DFT results

HSE gives tetragonal Sr$_{2}$Nb$_{5}$O$_{9}$ (P4/mmm) (r2SCAN-relaxed structure) a ballistic conductance per area (across the (001) plane) of 0.0594 ×10¹⁵ S/m², a ballistic conductance per area (across the (100) plane) of 0.301 ×10¹⁵ S/m², a ballistic conductance per area (across the (110) plane) of 0.277 ×10¹⁵ S/m², a ballistic conductance per area (across the (101) plane) of 0.284 ×10¹⁵ S/m² and a ballistic conductance per area (across the (111) plane) of 0.270 ×10¹⁵ S/m².
LC-ωPBE-D3(BJ)/SMD//B3LYP-D4 predicts that aqueous Si–Si bond cleavage in Si(SiH$_{3}$)$_{2}$(OH)-SiH$_{3}$ (a cluster model of silicon) by H2O with the assistance of NH$_{3}$ (3 additional explicit water molecules, 1 M etchant, associative mechanism) (remark: this method missed its lab check; no saddle was found, so a constrained structure stands in for it) has a Gibbs energy of the second transition state relative to the separated reactants (Si-Si breaks, 25 °C) of 93.0 kJ/mol.
transition-state theory on optB88-vdW//r2SCAN+rVV10 gives the reaction Hf(NEtMe)4 → Hf(NEtMe)3* + NEtMe* (Hf(NEtMe)4 = tetrakis(ethylmethylamido)hafnium) at a full inhibitor layer of ethanol (bound by EtOH → C2H5O* + ½ H2; 4.7 per nm²) on bare Cu(111) (1.48 nm² cell, gas at 10 Pa) (remark: not checked against measurements; from a constrained structure, not a true saddle; the inhibitors move aside, over an unknown barrier; with estimated vibrations) a log10 of the rate constant of the reaction from the adsorbed state in s⁻¹ (250 °C) of 2.0.
LAK + Boltzmann transport with a constant mean free path predicts that cubic BaPdSi (P2$_{1}$3) (r2SCAN-relaxed structure) (remark: the same calculation in r2SCAN missed its lab check) has an ordinary weak-field Hall coefficient at 295 K (negative if electron-like) of 15.1 ×10⁻¹⁰ m³/C.
HSE06 ΔSCF on r2SCAN+rVV10 geometries gives a Te atom (bonded to 2 Si) of gaseous bis(trimethylsilyl)tellurium (Te(SiMe3)2) (single molecule in vacuum) (remark: its lab check passed, but lacked some of these elements) a core-level Te 3d5/2 binding-energy shift (relative to Te bonded to 2 C in gaseous TeEt2) of -0.84 eV.
a collision-limit estimate on ωB97M-V//PBE0-D3(BJ) with Lindemann falloff gives the gas-phase reaction Rh(C2H4)2Cp → Rh(C2H4)2 + Cp (remark: not checked against measurements; unsure, as CCSD(T) disagrees) a log10 of an upper bound on the rate constant in s⁻¹ (300 °C, in 100 Pa of N2) of -9.9.
binary-encounter-Bethe (BEB) theory on Hartree-Fock orbitals with an ωB97M-V threshold predicts that gaseous BCl3(py) (name: trichloro(pyridine)boron) (remark: not checked against measurements) has a peak total electron-impact ionization cross section of 22.3 Å² and an electron energy at the peak of the ionization cross section of 74 eV.
r2SCAN-D4//ωB97X-D3(BJ) predicts that gaseous Mo(C6H6)(CO)2 (name: (benzene)dicarbonylmolybdenum) (remark: not checked against measurements) has a vertical ionization energy of 7.14 eV, an adiabatic ionization energy of 6.97 eV, a vertical electron affinity of 1.09 eV, an adiabatic electron affinity of 1.37 eV and an anion vertical detachment energy of 1.51 eV.
r2SCAN + a Boltzmann size-effect model gives LaPt (Cmcm) ((110) top surface, current in that plane and perpendicular to [001], single crystal with fully diffuse surfaces) (remark: not checked against measurements; its bulk resistivity comes from a calculation that missed its lab check) a thin-film resistivity at 295 K (5 nm thick) of 37.6 μΩ cm, a thin-film resistivity at 295 K (10 nm thick) of 30.9 μΩ cm and a thin-film resistivity at 295 K (20 nm thick) of 27.5 μΩ cm.
transition-state theory on ωB97M(2)//PBE0-D3(BJ) with Lindemann falloff predicts that the gas-phase reaction Si(CH3)3(OCH(CH2N(CH3)2)(CH3)) → CH3N(CH3)CH2CHCH2 + Si(CH3)3(OH) (remark: the same calculation in ωB97M-V missed its lab check on main-group rates) has a log10 of the rate constant in s⁻¹ (300 °C, in 100 Pa of N2) of -10.4.
r2SCAN+rVV10 gives rearranged F-containing amorphous SiO$_{2}$ after replacement of 2.1 O/nm² with 2 F each (surface unit cell of 1.45 nm²) (remark: one patch of a glass that a learned potential made) a number of broken back bonds in the cell of 0.0.
r2SCAN+rVV10 predicts that the band of the rock of CH3 bonded to Al (the 2nd highest in wavenumber of 3 such; 2 modes per cell) at the reacting site after the step Si-H* + AlMe3 → Si-AlMe2* + CH4 on Si(100)-(2×1)-H phase with all dimers doubly occupied as H–Si–Si–H (1.2 nm² supercell) (remark: the product may have lower forms) has a harmonic wavenumber (intensity-weighted mean) of 639 cm-1 and a harmonic wavenumber with D in place of H of 503 cm-1.
r2SCAN+rVV10 gives single Rh atom on unsupported 1H-phase MoS$_{2}$ monolayer with one substitutional O at an upper-face S site (as adsorbed, bottom-side approach) (remark: this method missed its lab check) a height above the sheet's mid-plane of -2.74 Å.
transition-state theory on rev-vdW-DF2//r2SCAN+rVV10 gives the reaction H* + H* → H2(g) (recombinative desorption) at an atom of a step's edge and a top atom bonded to it (C-H and Si-H) on H-covered (0001) surface of the 4H polytype of SiC, with bilayer steps (surface cell area 2.62 nm²) (remark: r2SCAN+rVV10 missed its lab check on barriers) a log10 of the rate constant of crossing the barrier in s⁻¹ (1100 °C) of 1.7, a log10 of the rate constant of crossing the barrier in s⁻¹ (1350 °C) of 3.6 and a log10 of the rate constant of crossing the barrier in s⁻¹ (1600 °C) of 4.9.
r2SCAN+rVV10//rev-vdW-DF2 predicts that the reaction Al(CH3CH(CH2)CH3)2I* → Al(CH3CH(CH2)CH3)2* + I* on Al-terminated Al3Ta(110) (remark: this method puts whole depositions too far uphill) has a reaction energy (each species adsorbed separately) of 0.17 eV.
RPBE//rev-vdW-DF2 predicts that O2 adsorbed on Al/Co-terminated CoAl(110) (remark: the same calculation in rev-vdW-DF2 missed its lab check on binding energies; some starts fell apart, so it may be short-lived) has a harmonic free energy of adsorption at 10 Pa (200 °C) of -0.22 eV, a harmonic free energy of adsorption at 10 Pa (300 °C) of 0.03 eV and a harmonic free energy of adsorption at 10 Pa (400 °C) of 0.27 eV.